DFT results

Compound  measured  Method  Result
epsilon-trinickel nitride  -  isotropic Eliashberg theory in PBEsol  superconducting Tc within the isotropic approximation to Eliashberg theory 0.0 K
rocksalt gallium monotelluride  GaTe (monoclinic, C2/m): density 5.44 g/cm³  r2SCAN+rVV10  crystal density 6.63 g/cm³; energy above the convex hull of competing phases 185 meV per atom; cohesive energy (E_coh) 3.00 eV atom⁻¹; total DOS at the Fermi energy 0.36 per eV per atom